Relaxed structures from a DFT study of Ga on Hf's site near the interface of amorphous HfO2 on amorphous In3GaZn2O8

They can include metastable forms and reference structures, such as a clean host or a free molecule. Learned potentials proposed many of the starting structures, and made any amorphous part.

A periodic cell (Ga11Hf39In30O160Zn20, charge +1), relaxed in HSE06:
260
Lattice="11 0 0 0 11 0 0 0 26.6804" pbc="T T T"
In 1.696 9.214 0.243
O 4.377 5.769 0.312
O 4.742 0.185 0.63
O 3.467 8.285 0.682
Ga 0.89 4.115 0.75
O 10.525 5.407 0.947
In 9.824 1.912 1.095
O 0.343 7.803 1.083
O 7.475 9.985 1.139
Zn 5.069 2.008 1.153
Zn 6.845 7.284 1.447
O 7.046 5.259 1.486
O 8.786 7.406 1.522
In 9.544 9.473 1.677
In 2.017 0.93 1.828
O 0.677 10.263 1.836
O 0.708 2.597 1.901
In 4.844 9.543 1.894
O 1.961 5.113 1.957
In 3.663 6.549 2.083
Zn 7.177 0.443 2.349
In 8.923 5.306 2.384
Ga 0.724 6.499 2.387
O 9.197 0.475 2.459
O 3.575 2.198 2.481
O 6.481 2.317 2.549
Zn 5.98 4.155 2.618
O 5.369 7.666 2.746
O 9.256 3.253 2.825
O 3.093 10.415 2.912
O 2.105 7.43 3.202
Zn 3.025 3.853 3.298
O 4.595 5.093 3.472
O 5.759 10.685 3.518
O 10.485 6.061 3.658
In 1.47 9.302 3.661
O 10.189 9.15 3.807
Zn 4.186 0.826 3.862
Zn 7.826 2.476 4.006
In 0.031 3.374 4.08
O 7.879 5.651 4.242
O 0.604 1.315 4.35
In 9.907 0.129 4.535
In 5.722 6.637 4.69
In 9.204 7.447 4.661
O 1.851 4.068 4.764
O 7.244 8.137 4.841
O 7.975 0.696 4.938
In 6.593 9.963 5.337
O 3.43 1.321 5.507
O 7.059 3.127 5.691
O 9.783 3.719 5.665
O 3.784 6.952 5.66
O 1.785 9.342 5.714
Ga 8.071 4.697 5.874
In 1.492 1.073 6.274
In 2.588 5.304 6.257
O 4.696 9.738 6.301
O 6.3 5.555 6.356
O 10.594 0.01 6.542
O 9.868 7.929 6.546
Ga 3.293 8.515 6.494
Ga 4.228 0.43 6.923
Zn 5.496 3.619 6.889
In 7.596 1.446 6.969
Zn 0.286 9.163 6.997
O 7.399 10.383 7.207
O 5.538 1.597 7.399
O 3.829 4.295 7.506
O 8.786 5.317 7.48
O 0.995 5.515 7.501
In 10.557 3.971 7.686
O 2.709 0.271 7.915
O 0.825 2.236 7.922
Ga 9.13 7.05 7.947
O 9.059 2.317 8.075
Zn 6.349 6.065 8.186
O 2.764 8.126 8.216
In 10.273 0.578 8.579
O 7.519 7.568 8.739
O 6.32 4.093 8.811
O 0.453 9.768 8.874
Zn 1.455 6.726 8.994
In 7.011 9.664 9.094
O 10.39 7.026 9.292
Zn 5.405 1.327 9.423
Zn 2.106 1.93 9.367
In 2.591 9.776 9.536
In 4.294 4.469 9.559
O 4.998 10.393 9.572
O 7.274 1.263 9.719
O 9.014 10.044 9.739
In 8.006 3.369 9.753
O 10.024 4.235 9.799
O 5.255 6.425 9.839
O 3.965 2.458 9.884
O 2.648 5.659 10.255
Ga 10.482 8.802 10.266
O 10.406 1.196 10.527
O 2.302 0.443 10.744
O 1.312 8.036 10.711
Ga 9.788 5.905 10.781
In 6.993 7.055 10.99
In 8.499 0.587 11.249
O 1.634 2.958 11.189
O 7.997 5.268 11.164
In 3.768 7.175 11.152
O 6.624 9.069 11.161
O 9.149 7.661 11.331
O 3.555 9.142 11.544
Ga 5.144 10.127 11.536
In 10.596 3.025 11.585
Zn 0.742 0.38 11.846
O 8.501 2.706 11.768
In 3.55 1.914 11.922
O 4.035 4.064 12.107
In 2.021 4.778 12.105
O 10.791 9.682 12.09
O 5.413 0.878 12.22
O 10.864 5.232 12.169
O 5.401 6.741 12.553
In 1.312 8.319 12.787
Zn 8.039 4.214 12.901
O 8.048 10.698 13.022
In 9.113 8.798 13.087
O 10.823 1.514 13.162
O 2.592 6.592 13.171
Ga 4.969 5.086 13.273
O 2.618 1.008 13.569
O 5.196 9.854 13.674
O 6.388 4.087 13.799
O 10.693 7.491 13.865
O 1.228 3.932 13.952
Zn 5.869 8.049 13.976
O 7.728 7.748 14.107
Hf 6.364 0.406 14.204
Zn 3.37 10.367 14.331
O 9.188 4.604 14.416
Hf 10.969 5.579 14.367
Zn 9.792 0.734 14.7
Hf 1.191 2.034 14.68
O 2.229 8.766 14.661
O 4.323 5.294 15.013
O 5.219 1.921 15.096
Hf 3.138 6.99 15.342
O 8.082 0.434 15.391
O 0.499 10.956 15.398
Zn 8.294 6.713 15.566
O 10.44 2.442 15.667
O 4.897 7.97 15.673
Hf 5.83 3.889 15.768
O 1.487 5.909 15.814
O 2.473 2.377 16.227
O 5.872 10.758 16.186
O 10.013 5.947 16.257
O 3.127 10.712 16.297
O 7.492 2.795 16.392
Hf 9.252 3.868 16.427
O 6.977 5.43 16.391
Hf 1.378 9.732 16.664
Hf 4.351 1.207 16.836
O 7.649 7.927 17.067
Hf 5.822 8.924 17.194
Hf 7.791 0.904 17.313
O 4.683 3.389 17.35
O 2.497 7.814 17.268
O 10.811 8.284 17.384
O 0.143 4.102 17.596
Hf 0.657 6.41 17.63
O 9.483 10.675 17.672
Hf 2.018 3.305 17.906
O 8.65 4.641 18.225
O 5.945 1.256 18.321
O 9.246 2.058 18.273
Hf 9.053 8.798 18.336
Hf 7.092 6.008 18.352
O 5.326 7.373 18.428
O 4.508 9.876 18.534
O 7.232 10.016 18.521
O 1.292 10.661 18.481
O 3.368 1.885 18.674
O 2.194 5.171 18.699
O 0.893 2.125 19.132
Hf 10.484 0.552 19.237
Hf 5.247 2.98 19.433
Hf 10.07 3.662 19.422
O 6.021 4.784 19.363
Hf 3.643 8.131 19.387
O 10.711 5.87 19.505
O 8.374 7.17 19.487
O 1.534 7.718 19.762
O 10.02 9.473 20.011
Hf 5.909 10.69 20.022
Hf 2.504 0.651 20.06
O 6.822 2.383 20.516
Hf 1.559 5.773 20.622
O 3.651 6.524 20.633
O 4.51 1.006 20.722
O 9.834 1.94 20.737
O 8.738 4.483 20.737
O 2.742 9.711 20.753
O 5.092 9.012 20.911
O 0.65 0.178 21.001
O 0.516 3.985 21.025
O 4.314 3.663 21.148
Hf 9.343 6.327 21.118
Hf 0.732 9.068 21.187
O 7.334 10.61 21.381
O 2.321 1.893 21.709
O 0.143 6.97 21.883
Hf 7.5 3.47 21.952
Hf 0.355 2.145 22.054
O 8.037 7.554 22.067
Hf 4.4 5.47 22.211
O 6.432 5.163 22.403
O 2.286 5.633 22.533
Hf 4.147 2.113 22.641
Hf 3.943 9.156 22.597
Hf 8.238 9.465 22.617
O 1.995 8.578 22.832
O 10.251 9.348 22.793
O 8.926 5.37 23.072
O 4.374 0.029 23.165
O 6.194 2.272 23.252
O 4.764 7.359 23.263
O 8.827 2.703 23.356
O 4.053 4.019 23.621
O 0.592 0.683 23.718
O 0.425 3.259 23.799
Hf 7.314 6.513 23.776
Hf 1.367 6.883 23.797
O 8.666 10.959 24.076
O 7.31 8.567 24.236
Hf 7.496 1.533 24.55
O 3.215 1.786 24.548
Hf 9.776 4.221 24.568
Hf 10.493 10.242 24.663
O 10.952 5.924 24.898
O 3.797 9.222 24.861
O 5.777 5.791 24.966
O 2.812 6.296 25.05
O 6.306 0.033 25.237
O 0.591 8.513 25.223
Hf 4.178 0.123 25.314
Hf 1.158 1.882 25.256
O 8.437 5.989 25.499
Hf 3.842 4.341 25.575
Hf 4.495 7.385 25.55
O 8.015 3.338 25.724
Ga 7.261 9.492 25.98
O 9.233 9.069 26.072
O 10.694 0.621 26.17
O 10.641 3.19 26.207
O 2.188 3.486 26.272
Hf 10.003 7.101 26.345
O 2.266 0.266 26.385
O 5.269 3.196 26.356
Zn 6.659 4.728 26.373
O 8.042 2.113 26.503
O 6.04 8.207 26.609

A periodic cell (Ga21Hf79In60O320Zn40, net moment 1 μB), relaxed in HSE06:
520
Lattice="11 11 0 -11 11 0 0 0 26.6804" pbc="T T T"
O 7.946 12.611 0.038
O 4.356 5.758 0.321
In 1.723 9.228 0.257
O 4.327 16.813 0.334
In 1.69 20.251 0.262
O -5.994 11.047 0.536
O 4.809 11.182 0.632
Ga 0.881 4.12 0.738
O -7.543 8.311 0.713
O 3.489 8.284 0.701
Ga 0.826 15.073 0.759
O -0.476 5.403 0.934
O -0.5 16.413 0.921
In -1.355 12.82 0.954
In -1.223 1.916 1.067
O 0.408 7.787 1.118
Zn -5.901 12.901 1.105
O 0.349 18.825 1.106
O 7.415 9.937 1.165
Zn 5.007 13.011 1.157
O -3.958 5.322 1.431
Zn 6.855 7.265 1.388
Zn -4.099 7.414 1.43
O -3.95 16.249 1.417
O -3.566 9.675 1.47
O -2.142 7.362 1.571
O -2.21 18.412 1.554
In -1.487 20.47 1.693
In -1.378 9.404 1.791
O 0.663 2.632 1.924
In 4.906 9.543 1.894
O 0.709 10.221 1.888
In 1.948 11.929 1.877
In -9.056 11.958 1.899
O 0.612 13.568 1.906
O 0.664 21.272 1.866
O 1.965 5.099 1.962
In -6.168 9.535 1.956
O 1.919 16.086 1.965
In 3.671 6.551 2.09
In 3.638 17.555 2.11
Zn 7.16 11.527 2.197
Zn -3.78 11.409 2.316
In -2.095 5.295 2.364
Ga 0.742 6.479 2.415
O -7.415 13.176 2.434
In -2.095 16.282 2.36
Ga 0.702 17.488 2.374
O -1.764 11.413 2.489
O 9.187 11.459 2.467
O 3.521 13.19 2.481
O -4.537 13.287 2.52
Zn -5.05 15.128 2.49
Zn 5.945 15.201 2.491
O 6.4 13.347 2.585
O 5.396 7.647 2.738
O -1.794 3.245 2.827
O -5.634 7.648 2.757
O -1.812 14.218 2.772
O -7.913 10.426 2.92
O 3.129 10.406 2.912
O 2.082 18.402 3.233
Zn 3.034 3.841 3.266
O 2.128 7.383 3.263
Zn 3 14.854 3.292
O 4.615 5.065 3.442
O -5.25 10.715 3.546
O 5.802 10.716 3.502
O 4.58 16.08 3.46
O -0.533 17.036 3.645
O -0.496 5.987 3.67
In 1.541 9.278 3.69
In 1.462 20.287 3.66
Zn 4.213 11.834 3.836
O -0.806 20.15 3.826
O -0.747 9.101 3.882
Zn -6.805 11.855 3.853
Zn -3.211 13.448 3.978
Zn 7.763 13.462 3.998
In 0.006 14.319 4.004
In 0.014 3.411 4.054
O -3.129 16.642 4.228
O 0.615 1.329 4.328
O -3.107 5.646 4.25
O 0.637 12.275 4.336
In -1.076 11.109 4.535
In 9.908 11.147 4.509
In -1.796 18.437 4.639
In -5.264 6.617 4.674
In 5.752 6.606 4.663
In -1.781 7.405 4.675
O 1.869 4.036 4.755
O 1.821 15.019 4.769
O -3.74 8.12 4.864
O 7.251 8.125 4.864
O -3.009 11.683 4.946
O 7.989 11.711 4.965
In -4.399 9.953 5.325
In 6.616 9.973 5.306
O -7.565 12.326 5.506
O 3.454 12.307 5.497
O -1.209 14.686 5.628
O -1.2 3.725 5.676
O 3.819 6.926 5.674
O -9.206 9.327 5.713
O 1.824 9.314 5.745
O -3.94 14.107 5.681
O 7.066 14.123 5.712
O 3.788 17.93 5.659
Ga -2.917 15.672 5.843
Ga -2.919 4.684 5.876
In 2.6 5.284 6.236
In 2.58 16.278 6.228
O -6.3 9.723 6.306
O 4.724 9.723 6.304
In -9.506 12.097 6.256
In 1.513 12.089 6.262
O -4.691 16.53 6.348
O -4.698 5.549 6.355
Ga -7.701 8.495 6.489
Ga 3.334 8.488 6.511
O -0.38 11.005 6.542
O 10.608 11.023 6.527
O -1.124 18.916 6.533
O -1.118 7.911 6.559
Ga -6.771 11.417 6.912
Ga 4.244 11.414 6.91
Zn -5.497 14.608 6.875
Zn 5.497 14.612 6.88
Zn 0.3 9.153 6.986
In -3.396 12.433 6.954
In 7.605 12.438 6.977
Zn 0.28 20.168 6.972
O -3.597 10.37 7.206
O 7.404 10.372 7.204
O -5.456 12.581 7.396
O 5.544 12.587 7.403
O -2.196 16.299 7.449
O 3.833 4.275 7.5
O -2.215 5.31 7.49
O 1.014 5.51 7.495
O 3.825 15.281 7.493
O 1.001 16.5 7.493
In -0.434 3.973 7.687
In -0.439 14.957 7.656
O 0.833 2.239 7.922
O -8.29 11.274 7.91
O 2.725 11.276 7.913
O 0.833 13.231 7.917
Ga -1.86 18.032 7.927
Ga -1.866 7.043 7.955
O -1.932 2.314 8.082
O -1.935 13.303 8.067
Zn -4.646 6.061 8.18
O 2.807 8.11 8.24
Zn -4.644 17.053 8.171
O 2.776 19.115 8.218
In -0.713 11.567 8.572
In 10.286 11.575 8.57
O 7.531 7.548 8.732
O -3.477 7.561 8.748
O -4.672 15.081 8.809
O 6.321 15.09 8.813
O 0.468 9.754 8.872
O 0.453 20.759 8.86
Zn 1.468 6.719 8.988
Zn 1.46 17.717 8.979
In 7.017 9.647 9.082
In -3.983 9.662 9.092
O -0.601 7.015 9.297
O -0.606 18.014 9.282
Zn -5.589 12.318 9.413
Zn 5.408 12.32 9.417
Zn -8.881 12.92 9.358
Zn 2.117 12.923 9.359
In 4.3 4.461 9.548
In -8.405 9.771 9.524
In 2.609 9.777 9.529
In 4.293 15.466 9.543
O -6 10.387 9.574
O 5.007 10.387 9.575
O -1.975 10.033 9.736
O 9.016 10.038 9.734
O -3.72 12.247 9.722
O 7.276 12.265 9.723
In -2.986 14.353 9.745
In -2.991 3.365 9.752
O -0.971 4.231 9.801
O -5.744 6.421 9.836
O 5.261 6.415 9.83
O -0.974 15.224 9.786
O -7.027 13.45 9.885
O 3.971 13.456 9.886
O 2.649 16.651 10.248
O 2.655 5.646 10.251
Ga -0.507 8.793 10.264
Ga -0.517 19.793 10.254
O -0.59 1.188 10.523
O -0.587 12.187 10.522
O 1.32 8.022 10.713
O -8.696 11.434 10.739
O 2.308 11.438 10.741
O 1.311 19.03 10.702
Ga -1.21 5.898 10.785
Ga -1.209 16.893 10.771
In -4.006 7.05 10.989
In 6.996 7.043 10.984
In 3.769 7.17 11.139
In 3.767 18.168 11.148
O 1.638 2.952 11.186
O -3.002 5.263 11.167
O -4.37 9.066 11.16
O 6.632 9.058 11.154
In -2.491 11.574 11.25
In 8.503 11.579 11.245
O 1.638 13.952 11.184
O -2.999 16.258 11.162
O -1.849 7.654 11.331
O -1.847 18.652 11.321
O -7.443 9.136 11.538
O 3.565 9.137 11.539
Ga -5.853 10.121 11.537
Ga 5.155 10.12 11.537
In -0.4 3.017 11.585
In -0.4 14.018 11.579
O -2.495 2.701 11.768
Zn -10.255 11.373 11.844
Zn 0.749 11.374 11.847
O -2.495 13.697 11.764
In -7.448 12.908 11.92
In 3.553 12.911 11.921
O 4.037 4.056 12.11
In 2.024 4.771 12.105
O -0.205 9.675 12.086
O 4.034 15.058 12.111
In 2.022 15.771 12.102
O -0.211 20.676 12.081
O -0.133 5.224 12.171
O -5.586 11.873 12.221
O 5.416 11.874 12.22
O -0.134 16.222 12.162
O 5.401 6.737 12.546
O -5.598 6.738 12.552
In 1.314 8.309 12.786
In 1.31 19.313 12.779
Zn -2.963 4.203 12.907
Zn -2.96 15.203 12.902
O -2.945 10.691 13.025
O 8.049 10.693 13.02
In -1.884 8.789 13.088
In -1.889 19.79 13.077
O -0.177 1.506 13.159
O 2.595 6.583 13.166
O -0.175 12.507 13.158
O 2.592 17.586 13.16
Ga 4.967 5.085 13.273
Ga 4.966 16.085 13.275
O -8.384 12.001 13.563
O 2.618 12.002 13.563
O -5.801 9.849 13.671
O 5.202 9.851 13.673
O -4.613 15.086 13.799
O 6.384 15.086 13.804
O 1.228 3.923 13.949
O -0.307 7.481 13.861
O 1.23 14.926 13.949
O -0.309 18.482 13.854
Zn -5.131 8.044 13.982
Zn 5.867 8.042 13.979
O -3.272 7.744 14.11
O 7.727 7.74 14.101
Hf -4.639 11.405 14.21
Hf 6.359 11.41 14.21
Zn -7.63 10.363 14.33
Zn 3.372 10.364 14.332
O -1.811 4.589 14.418
Hf -0.035 5.568 14.369
O -1.807 15.589 14.413
Hf -0.032 16.573 14.368
O 2.235 8.762 14.647
O 2.231 19.763 14.644
Hf 1.192 2.025 14.684
Zn -1.206 11.727 14.704
Zn 9.79 11.73 14.701
Hf 1.193 13.027 14.684
O 4.319 5.296 15.01
O 4.315 16.297 15.011
O -5.785 12.918 15.096
O 5.211 12.921 15.101
Hf 3.13 6.992 15.344
Hf 3.13 17.996 15.343
O -10.505 10.949 15.395
O 0.499 10.947 15.396
O -2.921 11.445 15.39
O 8.077 11.448 15.387
Zn -2.713 6.715 15.579
Zn -2.707 17.716 15.57
O -0.556 2.44 15.664
O -6.108 7.972 15.676
O 4.891 7.971 15.673
O -0.554 13.437 15.662
O 1.482 5.902 15.812
Hf -5.174 14.892 15.772
Hf 5.82 14.894 15.778
O 1.484 16.909 15.812
O -5.132 10.757 16.184
O 5.869 10.765 16.189
O -8.536 13.374 16.229
O 2.469 13.37 16.231
O -0.99 16.946 16.249
O -0.994 5.945 16.253
O -7.877 10.712 16.29
O 3.127 10.711 16.293
Hf -1.746 3.86 16.439
O -4.045 5.443 16.394
O -3.512 13.803 16.388
O 7.483 13.803 16.391
Hf -1.741 14.861 16.433
O -4.039 16.442 16.384
Hf -9.626 9.735 16.677
Hf 1.378 9.733 16.681
Hf -6.654 12.207 16.844
Hf 4.347 12.208 16.85
O -3.355 7.931 17.075
O 7.643 7.933 17.064
Hf -5.184 8.928 17.203
Hf 5.814 8.928 17.2
O 2.475 7.821 17.251
Hf -3.21 11.914 17.317
Hf 7.786 11.913 17.316
O -6.332 14.385 17.339
O 4.666 14.391 17.35
O 2.481 18.824 17.254
O -0.202 8.287 17.387
O -0.201 19.288 17.384
O 0.139 4.113 17.6
Hf 0.646 6.411 17.633
O 0.149 15.111 17.592
Hf 0.654 17.414 17.64
O -1.526 10.683 17.674
O 9.472 10.687 17.67
Hf 2.019 3.313 17.909
Hf 2.027 14.315 17.909
O -1.753 2.082 18.245
O -2.36 4.657 18.223
O -1.745 13.078 18.241
O -2.353 15.655 18.215
O -5.053 12.264 18.321
O 5.949 12.27 18.333
Hf -3.909 17.018 18.347
Hf -1.956 19.809 18.343
Hf -3.916 6.02 18.359
O -5.685 7.384 18.434
O 5.319 7.391 18.437
Hf -1.953 8.807 18.352
O -6.498 9.887 18.529
O 4.502 9.893 18.532
O -3.775 10.022 18.526
O 7.222 10.021 18.516
O -9.711 10.673 18.475
O 1.297 10.672 18.48
O 2.181 5.184 18.703
O -7.634 12.886 18.676
O 3.371 12.889 18.685
O 2.193 16.182 18.707
O 0.9 2.136 19.123
O 0.906 13.137 19.126
Hf -0.512 0.569 19.229
Hf -0.507 11.566 19.229
O -5.008 15.8 19.321
O 5.99 15.803 19.344
Hf -0.943 3.682 19.435
Hf -7.364 8.143 19.407
Hf 3.644 8.151 19.42
Hf -5.752 13.99 19.44
Hf -0.933 14.676 19.428
O -0.303 5.891 19.508
O -2.648 7.189 19.508
Hf 5.245 13.992 19.458
O -0.296 16.875 19.503
O -2.636 18.183 19.492
O 1.535 7.739 19.774
O 1.526 18.722 19.756
O -0.969 9.489 20.003
Hf -5.099 10.694 20.031
Hf 5.899 10.696 20.027
O -0.98 20.489 20.001
Hf -8.5 11.678 20.087
Hf 2.502 11.681 20.094
O -4.17 13.428 20.51
O 6.823 13.432 20.536
Hf 1.541 5.788 20.629
O 3.644 6.537 20.64
Hf 1.546 16.78 20.637
O -1.162 1.947 20.701
O -2.281 4.503 20.741
O -8.275 9.72 20.746
O -6.483 12.03 20.721
O 4.516 12.027 20.734
O -1.162 12.944 20.701
O -2.271 15.492 20.727
O 3.641 17.549 20.663
O 2.733 9.734 20.771
O -5.927 9.022 20.907
O 5.075 9.02 20.913
O 0.492 3.999 21.032
O -10.36 11.19 21.002
O 0.642 11.194 21.004
O 0.502 14.989 21.033
Hf -1.686 6.347 21.145
O -6.697 14.681 21.14
Hf -1.68 17.332 21.131
Hf 0.724 9.085 21.205
O 4.311 14.679 21.17
Hf 0.716 20.077 21.19
O -3.681 10.626 21.393
O 7.341 10.618 21.355
O -8.695 12.927 21.712
O 2.313 12.907 21.742
O 0.121 6.992 21.887
O 0.125 17.97 21.877
Hf -3.499 14.475 21.99
Hf 7.497 14.492 22.003
Hf 0.323 2.149 22.076
O -2.953 7.603 22.106
Hf 0.321 13.146 22.081
O -2.939 18.591 22.086
Hf 4.4 5.482 22.219
Hf 4.395 16.485 22.245
O -4.584 5.194 22.421
O -4.581 16.198 22.371
O 2.268 5.645 22.528
O 2.267 16.634 22.544
Hf -7.091 9.144 22.601
Hf 3.932 9.162 22.622
Hf 8.241 9.514 22.637
Hf -6.841 13.144 22.644
Hf -2.783 9.515 22.671
Hf 4.162 13.13 22.672
O 1.985 8.58 22.844
O -0.768 9.402 22.8
O 1.975 19.561 22.819
O -0.743 20.367 22.793
O -2.124 5.372 23.085
O -6.78 11.04 23.119
O -2.133 16.346 23.073
O 4.358 11.036 23.163
O -2.089 2.649 23.265
O -6.203 7.375 23.276
O 4.781 7.369 23.267
O 6.21 13.298 23.291
O -4.796 13.355 23.256
O -2.09 13.602 23.271
O 4.035 4.04 23.619
O 0.62 0.685 23.724
O 0.602 11.676 23.719
O 4.05 15.037 23.653
O 0.439 3.258 23.812
Hf -3.719 6.577 23.815
Hf 1.356 6.871 23.816
O 0.442 14.246 23.818
Hf -3.725 17.563 23.78
Hf 1.348 17.876 23.817
O 8.694 10.993 24.098
O 7.279 8.627 24.215
O -3.697 8.631 24.279
O -2.38 10.903 24.254
Hf -1.261 4.208 24.547
Hf -1.262 15.202 24.545
Hf 7.549 12.611 24.634
O -7.785 12.831 24.554
O 3.246 12.791 24.577
Hf -0.478 10.249 24.691
Hf -3.458 12.696 24.672
Hf -0.5 21.265 24.674
O -7.249 9.217 24.844
O -0.055 5.913 24.907
O 3.798 9.22 24.866
O -4.858 11.186 24.95
O -0.076 16.927 24.899
O -5.233 5.823 25.018
O 5.751 5.774 24.97
O 2.807 6.298 25.047
O 2.811 17.32 25.044
O 0.591 8.5 25.238
O 6.307 11.047 25.196
O 0.589 19.522 25.238
Hf 1.171 1.911 25.259
Hf -6.868 11.131 25.263
Hf 4.211 11.12 25.325
Hf 1.189 12.884 25.262
O -2.973 3.47 25.471
O -2.57 6.207 25.498
O -2.94 14.495 25.474
O -2.603 17.236 25.48
Hf 3.883 4.322 25.589
Hf -6.505 7.414 25.593
Hf 4.486 7.374 25.566
Hf 3.833 15.375 25.612
Ga 7.254 9.527 25.966
Hf -3.684 9.896 26.078
O -1.766 20.124 26.104
O -0.216 0.608 26.185
O -0.361 3.173 26.21
O -1.688 9.147 26.22
O -0.178 11.59 26.183
O -0.392 14.135 26.212
O 2.201 3.504 26.285
Zn -4.24 4.674 26.315
O 2.169 14.505 26.287
Zn -4.226 15.67 26.281
Hf -0.997 18.134 26.337
Hf -0.963 7.107 26.365
O 2.327 11.261 26.43
O -5.7 14.159 26.361
O 5.252 14.25 26.423
O -8.652 11.31 26.48
O 6.046 8.204 26.575
O -4.961 8.328 26.565
O -3.047 11.964 26.631
